Simulation summary

m-ZrO₂, In substitutional on Zr, charge state -1, free-carrier scattering neglected, defect concentration 1 × 10²⁰ cm⁻³, directionally averaged by PBEsol (partly with r2SCAN force constants) + T-matrix and Boltzmann transport (remark: the same calculation in r2SCAN missed its lab check on dopants that give free carriers; the defect's scattering is probably a little low; the host's anharmonic force constants fit less well than usual) => relative lowering of the 300 K lattice thermal conductivity 6.4 %, 1/κ_defective − 1/κ_pristine at room temperature 6.4 m K/kW
4H-SiC [#186], Na substitutional on Si, 1×10²⁰ cm⁻³ neutral defects on silicon k sites in 4H, 3 unpaired spins each, averaged over crystal directions by HSE06 (partly with r2SCAN force constants) + T-matrix and Boltzmann transport (remark: the same calculation in r2SCAN missed its lab check; leaves out scattering by the defect's spin or reorientation; the change in the bonds probably reaches beyond the atoms calculated; from a small supercell, whose images affect the defect strongly) => relative lowering of the 300 K lattice thermal conductivity 61 %, 1/κ_defective − 1/κ_pristine at room temperature 3.3 m K/kW
cassiterite (SnO₂), Ge substitutional on Sn, uncharged defects at 1E20/cm3, mean over crystal directions by r2SCAN + T-matrix and Boltzmann transport (remark: this method missed its lab check) => relative lowering of the 300 K lattice thermal conductivity 9.5 %, 1/κ_defective − 1/κ_pristine at room temperature 2.2 m K/kW
wurtzite AlN [P63mc], Mo on Al's site, charge +1, 2 unpaired electrons, no free-carrier scattering, 1e20 defects/cm³, averaged over directions by PBEsol (partly with r2SCAN force constants) + T-matrix and Boltzmann transport (remark: the same calculation in r2SCAN missed its lab check on dopants that give free carriers; the defect's scattering is probably a little low; leaves out scattering by the defect's spin or reorientation) => relative lowering of the 300 K lattice thermal conductivity 61 %, 1/κ_defective − 1/κ_pristine at room temperature 5.1 m K/kW
diamond-cubic Ge, Pb at a substitutional site, electrically neutral, 1x10^20 defects/cc by HSE06 (partly with r2SCAN force constants) + T-matrix and Boltzmann transport (remark: the same calculation in r2SCAN missed its lab check) => relative lowering of the 300 K lattice thermal conductivity 41 %, 1/κ_defective − 1/κ_pristine at room temperature 11 m K/kW
cubic BAs [F-43m], Cl on As's site, neutral, 2 unpaired electrons, 1e20 defects/cm³ by PBEsol (partly with r2SCAN force constants) + T-matrix and Boltzmann transport (remark: the same calculation in r2SCAN missed its lab check; leaves out scattering by the defect's spin or reorientation; from a small supercell, whose images affect the defect strongly) => relative lowering of the 300 K lattice thermal conductivity 90 %, 1/κ_defective − 1/κ_pristine at room temperature 6.8 m K/kW
alpha-Al2O3 [R-3c], Ge on Al's site, charge -3, Ge relaxed off the site, no free-carrier scattering, 1e20 defects/cm³, averaged over directions by r2SCAN + T-matrix and Boltzmann transport (remark: this method missed its lab check on dopants that give free carriers; the defect's scattering is probably a little low; may not be converged in the phonon mesh) => relative lowering of the 300 K lattice thermal conductivity 43 %, 1/κ_defective − 1/κ_pristine at room temperature 19 m K/kW
rhombohedral ZnInGaO₄ [#160], Co substitutional on Ga, direction-averaged, ordered cell, neutral charge state with 2 unpaired electrons, n_def = 1×10^20 cm^-3 by PBEsol (partly with r2SCAN force constants) + T-matrix and Boltzmann transport (remark: the same calculation in r2SCAN missed its lab check; leaves out scattering by the defect's spin or reorientation; the real, disordered material conducts heat much less well; probably a little high, from the phonon mesh) => relative lowering of the 300 K lattice thermal conductivity 2.0 %, 1/κ_defective − 1/κ_pristine at room temperature 0.86 m K/kW
zincblende GeSi, Nb substitutional on Ge, ordered structure, charge state -1, 2 unpaired electrons, free-carrier scattering neglected, defect concentration 1 × 10²⁰ cm⁻³ by HSE06 (partly with r2SCAN force constants) + T-matrix and Boltzmann transport (remark: the same calculation in r2SCAN missed its lab check on dopants that give free carriers; leaves out scattering by the defect's spin or reorientation; from a small supercell, whose images affect the defect strongly; the real, disordered material conducts heat much less well) => relative lowering of the 300 K lattice thermal conductivity 62 %, 1/κ_defective − 1/κ_pristine at room temperature 12 m K/kW
zinc-blende GaSb [F-43m], Ge on Sb's site, charge -1, no free-carrier scattering, 1e20 defects/cm³ by r2SCAN + T-matrix and Boltzmann transport (remark: this method missed its lab check on dopants that give free carriers; the defect's scattering is probably a little low) => relative lowering of the 300 K lattice thermal conductivity 14 %, 1/κ_defective − 1/κ_pristine at room temperature 4.5 m K/kW
diamond cubic Si [Fd-3m], Mn on Si's site, neutral, 3 unpaired electrons, 1e20 defects/cm³ by HSE06 (partly with r2SCAN force constants) + T-matrix and Boltzmann transport (remark: the same calculation in r2SCAN missed its lab check; leaves out scattering by the defect's spin or reorientation; rough, as its electronic state depends on the k-points) => relative lowering of the 300 K lattice thermal conductivity 74 %, 1/κ_defective − 1/κ_pristine at room temperature 16 m K/kW
wurtzite ZnO, Se substitutional on O, uncharged defects at 1E20/cm3, mean over crystal directions by HSE06 (partly with r2SCAN force constants) + T-matrix and Boltzmann transport (remark: the same calculation in r2SCAN missed its lab check) => relative lowering of the 300 K lattice thermal conductivity 35 %, 1/κ_defective − 1/κ_pristine at room temperature 10 m K/kW
bixbyite In2O3 [Ia-3], Cu on In's site, S6-symmetric In site, neutral, 2 unpaired electrons, 1e20 defects/cm³ by PBEsol (partly with r2SCAN force constants) + T-matrix and Boltzmann transport (remark: the same calculation in r2SCAN missed its lab check; leaves out scattering by the defect's spin or reorientation) => relative lowering of the 300 K lattice thermal conductivity 4.4 %, 1/κ_defective − 1/κ_pristine at room temperature 3.6 m K/kW
β-Si₃N₄, Mg substitutional on Si, charge state -2, free-carrier scattering neglected, defect concentration 1 × 10²⁰ cm⁻³, directionally averaged by r2SCAN + T-matrix and Boltzmann transport (remark: this method missed its lab check on dopants that give free carriers; the defect's scattering is probably a little low; this method makes the pure crystal's conductivity far too high; a defect's relative effect may be much too large) => relative lowering of the 300 K lattice thermal conductivity 48 %
zincblende BN, Ta substitutional on B, neutral defect with 2 unpaired electrons, concentration 1 × 10²⁰ cm⁻³ by PBEsol (partly with r2SCAN force constants) + T-matrix and Boltzmann transport (remark: the same calculation in r2SCAN missed its lab check; leaves out scattering by the defect's spin or reorientation; rough, as a distortion around the defect is nearly unstable; the force constants are rough) => relative lowering of the 300 K lattice thermal conductivity 64 %, 1/κ_defective − 1/κ_pristine at room temperature 2.0 m K/kW
zincblende GaP [#216], O substitutional on P, q = +1, n_def = 1 × 10²⁰ cm⁻³, no scattering by free carriers by HSE06 (partly with r2SCAN force constants) + T-matrix and Boltzmann transport (remark: the same calculation in r2SCAN missed its lab check on dopants that give free carriers; the defect's scattering is probably a little low) => relative lowering of the 300 K lattice thermal conductivity 68 %, 1/κ_defective − 1/κ_pristine at room temperature 18 m K/kW